Simulation summary

r2SCANh predicts that CuBaTe₂ in P2₁/c has a calculated E_g^dir of 1.30 eV, a density of 6.21 g/cm^3 and an energy above the convex hull of competing phases of 76 meV per atom.

r2SCAN+U gives RhFe₈Mn₇La₈Ca₈O₄₈ in P1 a density of 5.72 g/cm^3 and an energy above the convex hull of competing phases of 6 meV per atom.

r²SCAN gives the AlHfFe₂ (100) surface in Fm3̄m a surface formation energy of 1.9 J/m².

r²SCAN predicts that CuSc₄S₂ in Cmcm has a bulk modulus of 91 GPa.

DD-RSH-CAM with spin-orbit coupling predicts that huntite-type YGa₃B₄O₁₂ in R32 has a calculated E_g^dir − E_g (DD-RSH-CAM) of 0.23 eV.

HSE predicts that Bi3GaO6 in Cmc21 has a calculated E_g^dir of 3.79 eV.

r²SCAN gives AlPt₇ in Fm3̄m a density of 19.19 g/cm^3, an energy above the convex hull of competing phases of 27 meV per atom, a cohesive energy (E_coh) of 5.75 eV per atom and an electronic density of states at the Fermi level N(E_F) of 1.16 per eV per atom.

r²SCAN gives Ti3IrN in Cmcm a bulk modulus of 217 GPa.

r2SCAN+rVV10 predicts that NdHBr2 in P63/mmc has an enthalpy of formation of -1.8 eV per atom.

r²SCAN gives the CdRh₂Si (103) surface in P4/mmm a surface formation energy of 1.6 J/m².

r2SCAN+D4 gives Nb5S4 in I4/m a density of 6.38 g/cm^3, an energy above the convex hull of competing phases of 6 meV per atom and an electronic density of states at the Fermi level N(E_F) of 0.52 per eV per atom.

r²SCAN predicts that Ti7MoO8(SO4)8 in P1 has a total magnetic moment per atom of 0.0 μB per atom.